{"compound": "In_Al defect 4.9 Å beneath the Al/Sc-terminated (111) surface of Al₃Sc", "method": "rev-vdW-DF2", "height of the indium atom over the uppermost atoms of the pristine surface [Å]": -4.89, "distance of In from the ideal lattice position [Å]": 0.04, "shortest In–Sc distance [Å]": 2.92, "shortest In–Al distance [Å]": 2.93, "net charge on indium (Bader partitioning) [e]": -0.92, "largest host-lattice atomic displacement u_max [Å]": 0.10}